| formula | system | theory | remark | bond cleavage energy at 0 K [eV] |
|---|---|---|---|---|
| the gas-phase dissociation C2H3Cl → C2H3 + Cl | parent molecule: chloroethylene | PBE0-D3(BJ)//ωB97X-D3(BJ) | not checked against measurements | 4.03 |
| loss of CO from Rh(CO)3(NO) to give Rh(CO)2(NO) in the gas phase | - | B2GP-PLYP-D3(BJ)//ωB97X-D3(BJ) | not checked against measurements | 1.57 |
| loss of OH from MgCl(OH) to give MgCl in the gas phase | - | CCSD(T)//ωB97X-D3(BJ) | not checked against measurements | 4.72 |
| the gas-phase dissociation MnF3 → MnF2 + F | - | ωB97M-V//ωB97X-D3(BJ) | not checked against measurements | 3.15 |
| loss of CO from MnCl(CO)2 to give MnCl(CO) in the gas phase | - | CCSD(T)//ωB97X-D3(BJ) | not checked against measurements; spin-contaminated | 0.63 |
| dissociation of Hf(GeH3)Cl3 into Hf(GeH3)Cl2 and Cl in the gas phase | - | PBE0-D3(BJ)//ωB97X-D3(BJ) | not checked against measurements | 5.38 |
| dissociation of gaseous VBr into V and Br atoms | - | B2GP-PLYP-D3(BJ)//ωB97X-D3(BJ) | not checked against measurements; includes a large, rough spin-orbit shift; a ground state's spin is unsure | 3.59 |
| gas-phase dissociation TeHPh → TePh + H | - | CCSD(T)//ωB97X-D3(BJ) | not checked against measurements | 2.65 |
| gas-phase dissociation GeCl(NMe2) → Ge(NMe2) + Cl | - | B2GP-PLYP-D3(BJ)//ωB97X-D3(BJ) | not checked against measurements | 4.17 |
| dissociation of NbO2(OH) into NbO(OH) and O in the gas phase | - | PBE0-D3(BJ)//ωB97X-D3(BJ) | not checked against measurements | 6.58 |
| dissociation of ReO3Cl into ReO2Cl and O in the gas phase | - | ωB97M-V//ωB97X-D3(BJ) | not checked against measurements | 5.67 |
| dissociation of PH2(NH2) into PH(NH2) and H in the gas phase | - | B2GP-PLYP-D3(BJ)//ωB97X-D3(BJ) | not checked against measurements; a structure keeps a stray imaginary mode | 3.08 |